{"formula": "AlN", "case": "Al-site Co, charge +1, 5 unpaired electrons, no free-carrier scattering, 1e20 defects/cm³, averaged over directions", "xc": "HSE06 (partly with r²SCAN force constants) + T-matrix and Boltzmann transport", "remark": "the same calculation in r2SCAN missed its lab check on dopants that give free carriers; the defect's scattering is probably a little low; leaves out scattering by the defect's spin or reorientation", "lattice thermal conductivity at 300 K (free paths limited by boundaries to 20 nm) [W/(m K)]": 29.3, "lattice thermal conductivity at 300 K (free paths limited by boundaries to 100 nm) [W/(m K)]": 62.6, "lattice thermal conductivity at 300 K (free paths limited by boundaries to 1000 nm) [W/(m K)]": 115}
{"formula": "C", "sg": "Fd-3m", "case": "Ir on C's site, charge -1, no free-carrier scattering, 1e20 defects/cm³", "xc": "PBEsol (partly with r²SCAN force constants) + T-matrix and Boltzmann transport", "remark": "the same calculation in r2SCAN missed its lab check on dopants that give free carriers; from a small supercell, whose images affect the defect strongly; the force constants are rough", "lattice thermal conductivity at 300 K (with only the defect's mass change) [W/(m K)]": 492, "lattice thermal conductivity at 300 K (with only the defect's force-constant change) [W/(m K)]": 537}